{"formula": "amorphous In-Ga oxide (In:Ga = 2:1)", "case": "O atom (bonded to 1 In and 2 Ga at 1.88 to 2.11 Å), defect-free, quenched sample 6", "xc": "r2SCAN with semicore states", "remark": "such values missed their lab check; a learned potential made the glass", "¹⁷O NMR quadrupolar coupling parameter C_Q [MHz]": 5.30}
{"formula": "amorphous Ga-Zn-O with Ga:Zn = 1:1", "case": "O atom (bonded to 1 Ga and 2 Zn; 3.45 Å from the defect) at an O vacancy (charge +2; the missing O was bonded to 2 Ga and 1 Zn; nearest metals Zn at 2.0 Å, Ga at 2.2 Å, Ga at 2.9 Å, Zn at 3.3 Å and Ga at 3.5 Å)", "xc": "DFT-r2SCAN", "remark": "such values missed their lab check; a learned potential made the glass", "¹⁷O NMR quadrupolar coupling parameter C_Q [MHz]": 4.12, "EFG asymmetry parameter η": 0.87}
{"formula": "non-crystalline In–Ga–Zn oxide with [In]:[Ga]:[Zn] = 3:2:1", "case": "O atom (bonded to 1 In and 3 Ga; to 1 In and 2 Ga without the defect; 3.87 Å from the defect) at interstitial H (charge -1; as H on metal; nearest metals In at 1.8 Å, Ga at 2.0 Å, Zn at 2.0 Å, Ga at 2.8 Å and Ga at 3.1 Å)", "xc": "LAK on r2SCAN geometries", "remark": "such values missed their lab check; a learned potential made the glass; usually not the lowest form at this charge", "¹⁷O NMR quadrupolar coupling parameter C_Q [MHz]": -3.40}
{"formula": "non-crystalline In–Ga–Zn oxide with [In]:[Ga]:[Zn] = 2:1:1", "case": "O atom (bonded to 2 In, 1 Ga and 1 Zn at 2.00 to 2.23 Å), defect-free, quenched sample 8", "xc": "r2SCAN with semicore states", "remark": "such values missed their lab check; a learned potential made the glass", "¹⁷O NMR quadrupolar coupling parameter C_Q [MHz]": -2.14}
{"formula": "non-crystalline In–Ga–Zn oxide with [In]:[Ga]:[Zn] = 2:1:3", "case": "O atom (bonded to 1 In, 1 Ga and 2 Zn; to 2 In, 1 Ga and 2 Zn without the defect; 2.93 Å from the defect) at an O vacancy (charge 0; the missing O was bonded to 2 In and 1 Zn; nearest metals Zn at 1.3 Å, In at 2.1 Å, In at 2.2 Å, Ga at 2.9 Å and Ga at 3.0 Å)", "xc": "LAK on r2SCAN geometries", "remark": "such values missed their lab check; a learned potential made the glass", "¹⁷O NMR quadrupolar coupling parameter C_Q [MHz]": 4.36}
{"formula": "non-crystalline In–Ga–Zn oxide with [In]:[Ga]:[Zn] = 1:4:1", "case": "O atom (bonded to 4 Ga; 3.91 Å from the defect) at an O vacancy holding two H (charge +2; as one H on metal and a hydroxyl; the missing O was bonded to 2 Ga and 1 Zn; nearest metals Ga at 1.9 Å, Ga at 2.2 Å, Zn at 2.6 Å, Ga at 3.0 Å and Ga at 3.6 Å)", "xc": "HSE06 on r2SCAN geometries", "remark": "such values missed their lab check; a learned potential made the glass", "¹⁷O NMR quadrupolar coupling parameter C_Q [MHz]": 1.69}
{"formula": "amorphous In-Ga-Zn oxide (In:Ga:Zn = 1:2:1)", "case": "O atom (bonded to 1 In, 1 Ga and 2 Zn at 1.93 to 2.28 Å), defect-free, quenched sample 7", "xc": "LAK on r2SCAN geometries", "remark": "such values missed their lab check; a learned potential made the glass", "¹⁷O NMR quadrupolar coupling parameter C_Q [MHz]": 3.29}
{"formula": "amorphous In-Ga oxide (In:Ga = 1:2)", "case": "O atom (bonded to 2 In and 1 Ga; to 2 In and 2 Ga without the defect; 2.19 Å from the defect) at an O vacancy (charge +2; the missing O was bonded to 1 In and 2 Ga; nearest metals Ga at 2.0 Å, Ga at 2.1 Å, In at 2.2 Å, Ga at 3.3 Å and Ga at 3.5 Å)", "xc": "LAK on r2SCAN geometries", "remark": "such values missed their lab check; a learned potential made the glass", "¹⁷O NMR quadrupolar coupling parameter C_Q [MHz]": 5.23}
{"formula": "amorphous In-Ga-O with In:Ga = 3:1", "case": "O atom (bonded to 3 In; 1.49 Å from the defect) at interstitial H (charge +1; as a hydroxyl; nearest metals In at 2.4 Å, In at 2.4 Å, In at 2.8 Å, In at 2.9 Å and In at 2.9 Å)", "xc": "DFT-r2SCAN", "remark": "such values missed their lab check; a learned potential made the glass", "¹⁷O NMR quadrupolar coupling parameter C_Q [MHz]": 4.21, "EFG asymmetry parameter η": 0.52}
{"formula": "amorphous In-Ga oxide (In:Ga = 1:5)", "case": "O atom (bonded to 2 In and 1 Ga; 3.82 Å from the defect) at interstitial H (charge -1; as a hydroxyl; nearest metals Ga at 2.5 Å, In at 2.7 Å, Ga at 2.7 Å, Ga at 2.9 Å and Ga at 2.9 Å)", "xc": "DFT-r2SCAN", "remark": "such values missed their lab check; a learned potential made the glass; metals trap two of the electrons, and in HSE06 such forms are almost never as stable as charge +1", "¹⁷O NMR quadrupolar coupling parameter C_Q [MHz]": 5.04, "EFG asymmetry parameter η": 0.40}
{"formula": "non-crystalline In–Ga–Zn oxide with [In]:[Ga]:[Zn] = 4:1:1", "case": "O atom (bonded to 1 In, 2 Ga and 1 Zn at 1.89 to 2.44 Å), defect-free, quenched sample 6", "xc": "LAK on r2SCAN geometries", "remark": "such values missed their lab check; a learned potential made the glass", "¹⁷O NMR quadrupolar coupling parameter C_Q [MHz]": 1.67}
{"formula": "Ga2O3 (amorphous)", "case": "O atom (bonded to 3 Ga; 2.63 Å from the defect) at an O vacancy holding one H (charge +1; as H on metal; the missing O was bonded to 3 Ga; nearest metals Ga at 1.6 Å, Ga at 2.8 Å, Ga at 3.0 Å, Ga at 3.1 Å and Ga at 3.3 Å)", "xc": "DFT-r2SCAN", "remark": "such values missed their lab check; a learned potential made the glass", "¹⁷O NMR quadrupolar coupling parameter C_Q [MHz]": 5.33, "EFG asymmetry parameter η": 0.57}
{"formula": "amorphous In-Zn-O with In:Zn = 2:1", "case": "O atom (bonded to 4 In; 3.34 Å from the defect) at interstitial H (charge -1; as a hydroxyl; nearest metals Zn at 2.4 Å, In at 2.8 Å, In at 2.9 Å, In at 3.0 Å and In at 3.1 Å)", "xc": "DFT-r2SCAN", "remark": "such values missed their lab check; a learned potential made the glass; metals trap two of the electrons, and in HSE06 such forms are almost never as stable as charge +1", "¹⁷O NMR quadrupolar coupling parameter C_Q [MHz]": 1.16, "EFG asymmetry parameter η": 0.74}
{"formula": "amorphous Ga-Zn oxide (Ga:Zn = 2:1)", "case": "O atom (bonded to 2 Ga and 1 Zn at 1.84 to 1.94 Å) (the 2nd highest in coupling of 3 such), defect-free, quenched sample 5", "xc": "r2SCAN with semicore states", "remark": "such values missed their lab check; a learned potential made the glass", "¹⁷O NMR quadrupolar coupling parameter C_Q [MHz]": 4.69}
{"formula": "non-crystalline In–Ga–Zn oxide with [In]:[Ga]:[Zn] = 2:3:1", "case": "O atom (bonded to 3 In; 2.85 Å from the defect) at an O vacancy with one H 2.5 Å away (charge -1; as H on metal; the missing O was bonded to 2 In, 1 Ga and 1 Zn; the metals nearest to the vacant site are In at 1.6 Å, Ga at 1.7 Å, Zn at 2.3 Å, In at 2.6 Å and In at 3.5 Å)", "xc": "DFT-r2SCAN", "remark": "such values missed their lab check; a learned potential made the glass; metals trap two of the electrons, and in HSE06 such forms are almost never as stable as charge +1; the sign means little, as η is near 1", "¹⁷O NMR quadrupolar coupling parameter C_Q [MHz]": -4.50, "EFG asymmetry parameter η": 0.90}
{"formula": "amorphous In-Ga-Zn oxide (In:Ga:Zn = 5:1:3)", "case": "O atom (bonded to 2 In and 2 Zn; 3.56 Å from the defect) at interstitial H (charge -1; as a hydroxyl; nearest metals Zn at 2.4 Å, Zn at 2.5 Å, In at 2.7 Å, In at 3.0 Å and Zn at 3.1 Å)", "xc": "DFT-r2SCAN", "remark": "such values missed their lab check; a learned potential made the glass; it may ionize in a larger cell; metals trap two of the electrons, and in HSE06 such forms are almost never as stable as charge +1", "¹⁷O NMR quadrupolar coupling parameter C_Q [MHz]": 3.29, "EFG asymmetry parameter η": 0.72}